DFT results

* tetragonal Ba₂BiCu₃O₆ in P4/mmm, no. 123: r2SCAN+U electric field gradient V_zz at Ba 14.0 ×10²¹ V/m², asymmetry parameter of the electric field gradient at Ba 0.00, size of the Ba NMR quadrupolar coupling C_Q 80.1 MHz, Ba NQR frequency ν_NQR (highest line) 40.0 MHz, electric field gradient V_zz at Bi -5.20 ×10²¹ V/m², asymmetry parameter of the electric field gradient at Bi 0.00
* rhombohedral Ba₂Pd₆InSb in R-3m, no. 166: r2SCAN electric field gradient V_zz at Ba -4.01 ×10²¹ V/m², asymmetry parameter of the electric field gradient at Ba 0.00, size of the Ba NMR quadrupolar coupling C_Q 22.9 MHz, Ba NQR frequency ν_NQR (highest line) 11.4 MHz, electric field gradient V_zz at Pd -9.65 ×10²¹ V/m², asymmetry parameter of the electric field gradient at Pd 0.89
* cubic Sc₄IrZn in F-43m, no. 216: r2SCAN electric field gradient V_zz at Zn 0.74 ×10²¹ V/m², asymmetry parameter of the electric field gradient at Zn 0.00, size of the Zn NMR quadrupolar coupling C_Q 2.17 MHz, Zn NQR frequency ν_NQR (highest line) 0.651 MHz
* monoclinic RbNa₂Tl₃Cl₆ in C2/m, no. 12: r2SCAN+rVV10 electric field gradient V_zz at Rb 4.37 ×10²¹ V/m², asymmetry parameter of the electric field gradient at Rb 0.91, size of the Rb NMR quadrupolar coupling C_Q 14.1 MHz, Rb NQR frequency ν_NQR (highest line) 7.96 MHz, electric field gradient V_zz at Na -0.62 ×10²¹ V/m², asymmetry parameter of the electric field gradient at Na 0.37
* tetragonal LaTiAsO in P4/nmm, no. 129: r2SCAN electric field gradient V_zz at O 0.71 ×10²¹ V/m², asymmetry parameter of the electric field gradient at O 0.00, size of the O NMR quadrupolar coupling C_Q 0.438 MHz, O NQR frequency ν_NQR (highest line) 0.131 MHz
* TbIrIn in P-62m: r2SCAN electric field gradient V_zz at In 3.42 ×10²¹ V/m², asymmetry parameter of the electric field gradient at In 0.84, size of the In NMR quadrupolar coupling C_Q 63.8 MHz, In NQR frequency ν_NQR (highest line) 10.0 MHz
* tetragonal NiRh₂ZnC in P4/mmm, no. 123: r2SCAN electric field gradient V_zz at Ni 5.27 ×10²¹ V/m², asymmetry parameter of the electric field gradient at Ni 0.00, size of the Ni NMR quadrupolar coupling C_Q 20.6 MHz, Ni NQR frequency ν_NQR (highest line) 10.3 MHz, electric field gradient V_zz at Rh -0.33 ×10²¹ V/m², asymmetry parameter of the electric field gradient at Rh 0.57
* monoclinic BeGa₂I₄ in Cm, no. 8: r2SCAN+rVV10 electric field gradient V_zz at Be -0.17 ×10²¹ V/m², asymmetry parameter of the electric field gradient at Be 0.74, size of the Be NMR quadrupolar coupling C_Q 0.218 MHz, Be NQR frequency ν_NQR (highest line) 0.118 MHz, electric field gradient V_zz at Ga 2.38 ×10²¹ V/m², asymmetry parameter of the electric field gradient at Ga 0.79
* tetragonal MgCu₄Zn₈ in I4/m, no. 87: r2SCAN electric field gradient V_zz at Mg 0.11 ×10²¹ V/m², asymmetry parameter of the electric field gradient at Mg 0.00, size of the Mg NMR quadrupolar coupling C_Q 0.542 MHz, Mg NQR frequency ν_NQR (highest line) 0.163 MHz, electric field gradient V_zz at Cu -1.09 ×10²¹ V/m², asymmetry parameter of the electric field gradient at Cu 0.70
* orthorhombic LaAgSi in Immm, no. 71: r2SCAN electric field gradient V_zz at La 2.58 ×10²¹ V/m², asymmetry parameter of the electric field gradient at La 0.57, size of the La NMR quadrupolar coupling C_Q 12.8 MHz, La NQR frequency ν_NQR (highest line) 2.66 MHz, electric field gradient V_zz at Ag 19.0 ×10²¹ V/m², asymmetry parameter of the electric field gradient at Ag 0.12
* tetragonal NbCoGa₅ in P4/mmm, no. 123: r2SCAN electric field gradient V_zz at Nb -4.82 ×10²¹ V/m², asymmetry parameter of the electric field gradient at Nb 0.00, size of the Nb NMR quadrupolar coupling C_Q 37.3 MHz, Nb NQR frequency ν_NQR (highest line) 6.22 MHz, electric field gradient V_zz at Co 1.26 ×10²¹ V/m², asymmetry parameter of the electric field gradient at Co 0.00
* trigonal CoNi₂Cu₂ in P-3m1, no. 164: r2SCAN electric field gradient V_zz at Co 2.83 ×10²¹ V/m², asymmetry parameter of the electric field gradient at Co 0.00, size of the Co NMR quadrupolar coupling C_Q 28.8 MHz, Co NQR frequency ν_NQR (highest line) 6.16 MHz, electric field gradient V_zz at Ni -0.20 ×10²¹ V/m², asymmetry parameter of the electric field gradient at Ni 0.00
* rhombohedral ordered GeSe₀.₅S₀.₅ in R3m, no. 160: r2SCAN+rVV10 electric field gradient V_zz at Se -3.88 ×10²¹ V/m², asymmetry parameter of the electric field gradient at Se 0.00, electric field gradient V_zz at S -4.93 ×10²¹ V/m², asymmetry parameter of the electric field gradient at S 0.00, size of the S NMR quadrupolar coupling C_Q 8.28 MHz, S NQR frequency ν_NQR (highest line) 4.14 MHz
* La2BeSb4 in P-4m2: r2SCAN+rVV10 electric field gradient V_zz at La -4.72 ×10²¹ V/m², asymmetry parameter of the electric field gradient at La 0.47, size of the La NMR quadrupolar coupling C_Q 23.5 MHz, La NQR frequency ν_NQR (highest line) 4.92 MHz, electric field gradient V_zz at Be 0.12 ×10²¹ V/m², asymmetry parameter of the electric field gradient at Be 0.00
* CdGeO₃ perovskite: r2SCAN electric field gradient V_zz at Cd -6.60 ×10²¹ V/m², asymmetry parameter of the electric field gradient at Cd 0.27, electric field gradient V_zz at Ge -1.34 ×10²¹ V/m², asymmetry parameter of the electric field gradient at Ge 0.49, size of the Ge NMR quadrupolar coupling C_Q 6.33 MHz, Ge NQR frequency ν_NQR (highest line) 1.03 MHz
* NbAuBi in I4/mmm: r2SCAN electric field gradient V_zz at Nb -6.80 ×10²¹ V/m², asymmetry parameter of the electric field gradient at Nb 0.35, size of the Nb NMR quadrupolar coupling C_Q 52.6 MHz, Nb NQR frequency ν_NQR (highest line) 8.68 MHz, electric field gradient V_zz at Bi -26.7 ×10²¹ V/m², asymmetry parameter of the electric field gradient at Bi 0.00
* cubic AlAsTe in P2₁3, no. 198: r2SCAN electric field gradient V_zz at Al 1.01 ×10²¹ V/m², asymmetry parameter of the electric field gradient at Al 0.00, size of the Al NMR quadrupolar coupling C_Q 3.57 MHz, Al NQR frequency ν_NQR (highest line) 1.07 MHz, electric field gradient V_zz at As 28.9 ×10²¹ V/m², asymmetry parameter of the electric field gradient at As 0.00
* monoclinic Ca₂Ir₂ZnSn₃ in Cm, no. 8: r2SCAN electric field gradient V_zz at Zn 6.19 ×10²¹ V/m², asymmetry parameter of the electric field gradient at Zn 0.16, size of the Zn NMR quadrupolar coupling C_Q 18.3 MHz, Zn NQR frequency ν_NQR (highest line) 5.45 MHz
* rhombohedral Pd₁₂Ag₆Se in R-3, no. 148: r2SCAN electric field gradient V_zz at Ag 0.86 ×10²¹ V/m², asymmetry parameter of the electric field gradient at Ag 0.82, electric field gradient V_zz at Se 4.57 ×10²¹ V/m², asymmetry parameter of the electric field gradient at Se 0.00
* LiRh3 in Imm2: r2SCAN electric field gradient V_zz at Li 0.12 ×10²¹ V/m², asymmetry parameter of the electric field gradient at Li 0.01, size of the Li NMR quadrupolar coupling C_Q 0.115 MHz, Li NQR frequency ν_NQR (highest line) 0.058 MHz
* rhombohedral Sb₂TeS₂ in R3m, no. 160: r2SCAN+rVV10 electric field gradient V_zz at Te 3.63 ×10²¹ V/m², asymmetry parameter of the electric field gradient at Te 0.00
* rhombohedral Au₄Zn₂AlSn in R-3m, no. 166: r2SCAN electric field gradient V_zz at Zn 4.99 ×10²¹ V/m², asymmetry parameter of the electric field gradient at Zn 0.00, size of the Zn NMR quadrupolar coupling C_Q 14.7 MHz, Zn NQR frequency ν_NQR (highest line) 4.42 MHz, electric field gradient V_zz at Al 1.11 ×10²¹ V/m², asymmetry parameter of the electric field gradient at Al 0.00
* triclinic C₁₀H₁₈CuN₆S₂ in P-1, no. 2: r2SCAN+rVV10 electric field gradient V_zz at Cu -1.97 ×10²¹ V/m², asymmetry parameter of the electric field gradient at Cu 0.26, size of the Cu NMR quadrupolar coupling C_Q 10.5 MHz, Cu NQR frequency ν_NQR (highest line) 5.29 MHz
* Zr3IrZn2 in P-3m1: r2SCAN electric field gradient V_zz at Zn 0.31 ×10²¹ V/m², asymmetry parameter of the electric field gradient at Zn 0.00, size of the Zn NMR quadrupolar coupling C_Q 0.917 MHz, Zn NQR frequency ν_NQR (highest line) 0.275 MHz
* monoclinic Rb₃Ca₂UO₆ in C2/m, no. 12: r2SCAN+U electric field gradient V_zz at Ca 3.08 ×10²¹ V/m², asymmetry parameter of the electric field gradient at Ca 0.08, size of the Ca NMR quadrupolar coupling C_Q 3.04 MHz, Ca NQR frequency ν_NQR (highest line) 0.650 MHz
* triclinic SrMgNi(PO₄)₂ in P-1, no. 2: r2SCAN+U electric field gradient V_zz at Sr 6.80 ×10²¹ V/m², asymmetry parameter of the electric field gradient at Sr 0.93, size of the Sr NMR quadrupolar coupling C_Q 50.2 MHz, Sr NQR frequency ν_NQR (highest line) 7.75 MHz, electric field gradient V_zz at Mg -1.92 ×10²¹ V/m², asymmetry parameter of the electric field gradient at Mg 0.64
* UIn3 in Pm-3m: r2SCAN electric field gradient V_zz at U 0.00 ×10²¹ V/m², electric field gradient V_zz at In 14.4 ×10²¹ V/m², asymmetry parameter of the electric field gradient at In 0.00, size of the In NMR quadrupolar coupling C_Q 270 MHz, In NQR frequency ν_NQR (highest line) 45.0 MHz
* orthorhombic LiCuMnCl₄ in Imma, no. 74: r2SCAN+U electric field gradient V_zz at Li 0.046 ×10²¹ V/m², asymmetry parameter of the electric field gradient at Li 0.49, size of the Li NMR quadrupolar coupling C_Q 0.045 MHz, Li NQR frequency ν_NQR (highest line) 0.023 MHz, electric field gradient V_zz at Cu -1.49 ×10²¹ V/m², asymmetry parameter of the electric field gradient at Cu 0.65
* Ba3YPt2O9 in P-3m1: r2SCAN electric field gradient V_zz at Y -0.65 ×10²¹ V/m², asymmetry parameter of the electric field gradient at Y 0.00
* orthorhombic Ta₆Mo₅Sb in Immm, no. 71: r2SCAN electric field gradient V_zz at Sb 4.42 ×10²¹ V/m², asymmetry parameter of the electric field gradient at Sb 0.59, size of the Sb NMR quadrupolar coupling C_Q 58.1 MHz, Sb NQR frequency ν_NQR (highest line) 16.4 MHz
* orthorhombic Sc₂AuAl in Amm2, no. 38: r2SCAN electric field gradient V_zz at Al 2.68 ×10²¹ V/m², asymmetry parameter of the electric field gradient at Al 0.00, size of the Al NMR quadrupolar coupling C_Q 9.50 MHz, Al NQR frequency ν_NQR (highest line) 2.85 MHz
* rhombohedral LaScPd₂ in R-3m, no. 166: r2SCAN electric field gradient V_zz at La -6.16 ×10²¹ V/m², asymmetry parameter of the electric field gradient at La 0.00, size of the La NMR quadrupolar coupling C_Q 30.7 MHz, La NQR frequency ν_NQR (highest line) 6.58 MHz, electric field gradient V_zz at Sc 6.16 ×10²¹ V/m², asymmetry parameter of the electric field gradient at Sc 0.00